Compound & System & Theory & Si-Si distance at the transition state (a bond that the reaction forms) [Å] & TS bond length of the new Br-Si bond [angstrom] & TS bond length of the scissile Si-Br bond [angstrom] \\
\hline
otherwise H-covered Si(001)-2×1 & reaction SiH2Br2(g) → SiH2Br* + Br* (dissociative adsorption) at the two atoms of one dimer (bare Si and bare Si), 2.36 nm² cell & r2SCAN+rVV10 & 3.12 & 2.55 & 2.32 \\